Simulation summary

- hexagonal boron nitride, C-on-N substitution next to a C-on-N substitution, at the measured lattice, charge +1, spin 1/2, about C2v symmetry, nucleus: B with 3 N at 1.44 Å, 3.9 Å from the atom with the most spin: r2SCAN on HSE06 geometries boron-11 quadrupole coupling constant (QCC) 3.81 MHz, net spin within the atom's Voronoi cell -0.002 electrons